Calculated properties

anatase TiO2 [I41/amd], Y on Ti's site
functional: HSE06 hybrid DFT
remark: a further charge may be stable; not checked against measurements
lowest stable charge: -1 e

CH2CH2I adsorbed on Ir(111) with an F precoverage of 11.6 nm⁻², surface cell area 1.03 nm²
functional: r2SCAN+rVV10//rev-vdW-DF2
remark: the same calculation in rev-vdW-DF2 missed its lab check on clean surfaces
formation energy (against CH4(g), HI(g) and H2(g)): -0.91 eV
change in adsorption energy from the clean surface (positive if weaker): -1.24 eV

polar orthorhombic (Pca21) ZrO2 with Y on 12.5% of the cation sites and compensating vacancies on 3.12% of the O sites, (001) film at -2% biaxial strain, one quasi-random Zr28Y4O62 cell, single domain, axis 1 the long one and 3 along the polarization as counted from fluorite
functional: r2SCAN meta-GGA
remark: not checked against measurements; a more distorted form of the stress-free polar phase is lower; linear only in small strains; functionals disagree widely
piezoelectric constant e33: 0.29 C/m²

tetragonal (P42/nmc) ZrO2 with Ca on 6.25% of the cation sites and Ta on 12.5% of the cation sites, stress-free, one quasi-random Zr26Ta4Ca2O64 cell
functional: r2SCAN meta-GGA
remark: the same calculation in r2SCAN+rVV10 missed its lab check; the tetragonal cell has distorted in this method
energy relative to the polar Pca21 phase: 17.4 meV per formula unit

wurtzite gallium nitride, vacancy–Fe complex (VGa–FeGa), spin magnetic moments of 5 and 6 μB in charge states -1 and -2, respectively
functional: HSE06 hybrid DFT
remark: may be a broken-symmetry spin state; the spin is unsure
transition level above valence band (-1/-2): 1.81 eV
transition level below conduction band (-1/-2): 1.40 eV

Al3Pd2 [P-3m1, trigonal], O at a vacancy of Pd near Pd on Al's site, replacing one 1a Al atom
functional: RPBE
remark: not checked against measurements; probably only metastable against splitting into two defects
formation energy relative to that of interstitial O next to a vacancy of Al, vacancy on the 1a Al site: -0.44 eV

N-doped m-Hf0.5Zr0.5O2 (P21/c), 3.12% of anion sites substituted, with 1.56% compensating O vacancies, epitaxially strained to the (001) plane of the polar phase at -2% biaxial strain, in its own lowest-energy orientation, single Hf16Zr16O61N2 SQS
functional: r2SCAN+rVV10
effective coordination number of Hf: 6.5
mean bond length of Hf: 2.106 Å
effective coordination number of Zr: 6.6
mean bond length of Zr: 2.123 Å
effective coordination number of O: 3.4
mean bond length of O: 2.114 Å

bare MgO(100), C atom (in C5HF6O2; bonded to H and 2 C) of reacted hexafluoroacetylacetone (enol) (split into C5HF6O2 (on Mg) and H (on O)), coverage 0.71 per nm²
functional: r2SCAN ΔSCF on r2SCAN+rVV10 geometries
remark: its lab check passed, but had no case like this; other products may be lower; less sure, as electrons probably drifted into a level that the hole pulls down
core-level C 1s binding energy (from the vacuum level of the adsorbate-free surface, calibrated to one measured line): 289.49 eV

reaction HiPr-amd* → iPr-amd* + H* on Al-terminated Ni2Al3(10-11), HiPr-amd: N,N'-diisopropylacetamidine, iPr-amd: N,N'-diisopropylacetamidinate
functional: optB88-vdW//rev-vdW-DF2
remark: not checked against measurements
reaction energy (each species adsorbed separately): -0.68 eV

gas-phase conversion of IrH3F3 to IrH4F2 via protonolysis by H2 with release of HF
functional: CCSD(T)//ωB97X-D3(BJ)
remark: the same calculation in ωB97M-V missed its lab check on transition metals' reaction enthalpies; a species has a lower, rearranged form; strong spin-orbit coupling is left out; a species is a high-lying quartet, not what would really form
reaction enthalpy at 298 K: -29.6 kJ/mol

a-In-Ga-O (cation ratio In:Ga = 1:5), O atom (bonded to 3 Ga; 2.83 Å from the defect) at an O vacancy with one H 2.9 Å away (charge -1; as H on metal; the missing O was bonded to 4 Ga; the metals nearest to the vacant site are Ga at 1.4 Å, Ga at 1.5 Å, Ga at 2.4 Å, Ga at 3.5 Å and Ga at 3.8 Å)
functional: HSE06 on r2SCAN geometries
remark: such values missed their lab check; a learned potential made the glass; metals trap two of the electrons, and in HSE06 such forms are almost never as stable as charge +1
quadrupole coupling C_Q of ¹⁷O: 5.68 MHz

zinc-blende CdTe [F-43m], vacancy of Cd next to interstitial H, charge -1, atom: Te with 3 Cd at 2.78 to 2.79 Å, 2.6 Å from the defect
functional: HSE06 ΔSCF on r2SCAN geometries
remark: such values missed their lab check, which had only other elements
core-level Te 3d binding-energy shift (relative to the perfect crystal): -0.73 eV

alpha-alumina [R-3c, rhombohedral], Zr–Y complex (ZrAl–YAl), charge +1, atom: Y with 9 O at 2.05 to 2.99 Å, part of the defect
functional: r2SCAN ΔSCF
remark: such values missed their lab check, which had only other elements
core-level Y 3d binding-energy shift (relative to Y on Al's site at charge 0): 0.50 eV
initial-state part of the Y 3d shift (relative to Y on Al's site at charge 0): 0.55 eV
final-state (screening) part of the Y 3d shift (relative to Y on Al's site at charge 0): -0.05 eV

ordered Hf0.5Zr0.5O2 [Pc, monoclinic], N–N complex (NO–NO), polar orthorhombic phase, Hf and Zr in alternate (001) planes, charge +1, spin 1/2, on the O site with 1 Hf and 2 Zr at a mean 2.11 Å and the O site with 1 Hf and 2 Zr at a mean 2.11 Å, about C1 symmetry, nucleus: N with 1 N at 1.36 Å, 2 Zr at 2.19 to 2.20 Å and 2 Hf at 2.34 to 2.90 Å, part of the defect, 1.36 Å from the atom with the most spin
functional: r2SCAN on HSE06 geometries
quadrupole coupling eQVzz/h of ¹⁴N: -3.38 MHz
net spin on the atom (in its Voronoi cell): 0.288 electrons

gaseous Ge(SiMe3)Cl3, name: trichloro(trimethylsilyl)germane
functional: binary-encounter-Bethe (BEB) theory on G0W0 levels//ωB97X-D3(BJ)
remark: not checked against measurements
electron-impact ionization rate coefficient (Maxwellian electrons, kT = 2 eV): 5e-16 m³/s
electron-impact ionization rate coefficient (Maxwellian electrons, kT = 3 eV): 4.8e-15 m³/s
electron-impact ionization rate coefficient (Maxwellian electrons, kT = 5 eV): 3.5e-14 m³/s
electron-impact ionization rate coefficient (Maxwellian electrons, kT = 10 eV): 1.9e-13 m³/s

gaseous BMe2(dmp), name: (3-dimethylaminopropyl)dimethylborane
functional: ωB97X-D3(BJ)
Hirshfeld charge on the B atom: 0.05 e
Hirshfeld charge on each methyl ligand: -0.15 e
Hirshfeld charge on the 3-dimethylaminopropyl ligand: 0.24 e

4H-silicon carbide, Mg–Ga complex (MgSi–GaSi), 4H polytype, charge 0, spin 3/2, on the hexagonal site of Si and the quasi-cubic site of Si, about Cs symmetry, nucleus: Si with 4 C at 1.85 to 1.88 Å, 5.02 Å from the atom with the most spin, mean of 2 alike
functional: r2SCAN on HSE06 geometries
remark: the isotropic part lacks core polarization
isotropic ²⁹Si hyperfine coupling a: 8.81 MHz
axial ²⁹Si hyperfine coupling b (A∥ = a + 2b): -0.31 MHz

wurtzite indium nitride [P6_3mc, hexagonal], Br on the N site (BrN)
functional: r2SCAN meta-GGA
Bader charge of the Br atom (defect charge +2): -0.59 e

N adatom on single-layer 1T-SnS2
functional: r2SCAN+rVV10
remark: the adatom is metastable, as it's lower once it enters or rearranges the surface
distance to the nearest S atom (at its lowest site): 1.58 Å
height above the clean surface's outermost atom (at its lowest site): 0.48 Å
Bader charge (at its lowest site): -1.21 e
magnitude of its Hirshfeld spin moment (at its lowest site): 0.50 μB

the reaction Ni(tmeda)Cl2* → Ni(CH3N(CH2)CH2CH2N(CH3)CH3)Cl2* + H* on Al/Ni-terminated NiAl(110) precovered with 11.0 H per nm², 1.64 nm² cell, tmeda: tetramethylethylenediamine
functional: harmonic transition-state theory on r2SCAN+rVV10//rev-vdW-DF2
remark: the same calculation in rev-vdW-DF2 missed its lab check on clean surfaces' barriers; any barrier to entering the layer is left out; may be too fast, as any rise to the separated fragments isn't counted; may be bound too weakly, as this method favours another spin
log10 of the reaction probability per collision from the gas (300 °C, if the layer doesn't block it): -5.0

antipolar orthorhombic (Pbca) HfO2 with N on 3.12% of the anion sites and compensating vacancies on 1.56% of the O sites, clamped to the polar phase's (111) plane at +2% biaxial strain, in its own lowest orientation, Hf32O61N2 cell
functional: r2SCAN+rVV10
effective coordination number of Hf: 6.7
mean bond length of Hf: 2.147 Å
effective coordination number of O: 3.4
mean bond length of O: 2.147 Å
effective coordination number of N: 3.8
mean bond length of N: 2.124 Å

Si(111) slab bearing a single chemisorbed OH on every top-layer atom, band of the Mo-Cl stretch of Cl bonded to Mo (mixed with the torsion of OH bonded to Si; skeletal bend at Mo bonded to Cl and three O; one mode per cell) at the reacting site after the step O-H* + MoO2Cl2 → O-MoO2Cl* + HCl, cell area 1.2 nm²
functional: rev-vdW-DF2
remark: an idealized termination; the product may have lower forms
mean length of the stretching bonds: 2.257 Å

gas-phase abstraction Cu(P(CH3)3)(acac) + Cl → Cu(CH3C(O)CHC(CH2)O)(P(CH3)3) + HCl, acac: acetylacetonate
functional: PW6B95-D3(BJ)//ωB97X-D3(BJ)
remark: the same calculation in ωB97M-V missed its lab check on activation energies
activation enthalpy at 298 K (from separated reactants, doublet path): -38.5 kJ/mol

B4 zinc oxide, Al–Ag complex (AlZn–AgZn), charge +1, spin 1/2, about C1 symmetry, nucleus: O with 3 Zn at 1.95 to 1.97 Å and 1 Ag at 2.10 Å, 2.1 Å from the atom with the most spin
functional: HSE06 hybrid DFT
isotropic ¹⁷O hyperfine coupling a: -21.7 MHz
axial ¹⁷O hyperfine coupling b (A∥ = a + 2b): -24.5 MHz
quadrupole coupling eQVzz/h of ¹⁷O: -2.28 MHz
field-gradient asymmetry η: 0.16
net spin on the atom (in its Voronoi cell): 0.145 electrons
net s spin on the atom (in its PAW sphere): 0.004 electrons

monoclinic hafnium oxide [P2_1/c, monoclinic], W–Sn complex (WHf–SnHf), charge -2, spin 1, about C1 symmetry, nucleus: O with 2 Hf at 2.05 to 2.09 Å and 1 W at 2.08 Å, 2.08 Å from the atom with the most spin
functional: PBEsol on HSE06 geometries
isotropic ¹⁷O hyperfine coupling a: 2.92 MHz
axial ¹⁷O hyperfine coupling b (A∥ = a + 2b): -2.61 MHz
quadrupole coupling eQVzz/h of ¹⁷O: -2.84 MHz
net spin on the atom (in its Voronoi cell): 0.087 electrons

reaction RuCp2* → Ru(cyclo[CCHCHCHCH])(Cp)* + H* on Al-terminated RuAl(100) precovered with 6.2 CH3 per nm², surface cell area 1.61 nm²
functional: RPBE//rev-vdW-DF2
energy of the transition state relative to the gas-phase reactant: 2.77 eV
energy of the transition state less that on the clean surface, both relative to the gas: 1.31 eV

amorphous In-Ga-Zn oxide (In:Ga:Zn = 3:1:2), Zn atom (neighbours O at 1.95, 1.96 and 2.03 Å; H at 1.63 Å; nearest metal Ga at 2.90 Å; 1.63 Å from the defect) at an O vacancy holding one H (charge -1; as H on metal; the missing O was bonded to 1 In and 2 Zn; nearest metals Zn at 1.8 Å, Zn at 2.0 Å, In at 2.1 Å, In at 3.3 Å and Ga at 3.4 Å)
functional: r2SCAN meta-GGA
remark: not checked against measurements; a learned potential made the glass; it may ionize in a larger cell; metals trap two of the electrons, and in HSE06 such forms are almost never as stable as charge +1; without the cell's charged background, about 0.2 eV higher per unit of positive charge; with the core hole its sign may differ
initial-state Zn 1s binding-energy shift (relative to its element's mean in the defect-free film): 0.78 eV
initial-state Zn 1s binding-energy shift (relative to the same atom without the defect): 0.76 eV

Mo-site Co at the commensurate tetragonal MoSi2(110)/TiN(111) heterointerface, Ti-terminated on the TiN side, area per solute 0.71 nm², supercell with 4:9 surface cells, rotation angle 0.1°, in-plane strains in TiN of 0.9% and 0.6%
functional: GGA-PBEsol
remark: the same calculation in r2SCAN missed its lab check; an idealized interface, with no sites tried inside the TiN; the conductor would break within itself first
Rice-Wang change in the work of separation per solute atom (negative if embrittling) (solute on the TiN fracture surface): 2.54 eV

ordered Ga0.125Al0.875N [Cm, monoclinic], Nb on the Al site (NbAl), ordered alloy, 4b site with 4 N nearest neighbors at an average distance of 1.89 Å, under the growth conditions most favorable for the defect, Δμ_Nb = -1.36 eV and Δμ_Al = -1.97 eV relative to the elemental phases
functional: r2SCAN with HSE06 band edges
remark: not checked against measurements
formation energy with Fermi level at valence band top (charge +2): -2.96 eV
formation energy with Fermi level at valence band top (charge +1): -0.10 eV
formation energy with Fermi level at valence band top (charge 0): 3.51 eV
formation energy with Fermi level at valence band top (charge -1): 8.69 eV
formation energy with Fermi level in mid gap: 2.27 eV

surface reaction SiH3Cl* → SiH2Cl* + H* over PtSi(011), Si-terminated, axes b < a < c, with a preadsorbed F density of 5.1 per nm², surface cell area 1.58 nm²
functional: harmonic transition-state theory on r2SCAN+rVV10//rev-vdW-DF2
remark: the same calculation in rev-vdW-DF2 missed its lab check on clean surfaces' barriers; any barrier to entering the layer is left out
log10 of the reaction probability per collision from the gas (300 °C, if the layer doesn't block it): -6.0

F-covered bixbyite Y2O3(111) with 3.1 F atoms per nm², reaction Y(TMEDA)* + 3 F* → Y vacancy + YF3(TMEDA)(g) (TMEDA = tetramethylethylenediamine) at a top Y atom (originally bonded to 3 O and 3 F), 1.94 nm² surface cell
functional: RPBE//r2SCAN+rVV10
remark: not checked against measurements
desorption energy of the etch product: 4.00 eV

aqueous OH⁻ etching of the Ge-O bond of Ge(OH)3-OH, microsolvated by 3 extra waters, 1 mol/L etchant, associative route
functional: LC-ωPBE-D3(BJ)/SMD//B3LYP-D4
remark: this method missed its lab check
Gibbs energy barrier at 25 °C (largest rise from the reactants or any minimum reached first): 40.3 kJ/mol
log10 of the Eyring rate per bond in s⁻¹ (25 °C, 1 mol/L of etchant): 5.7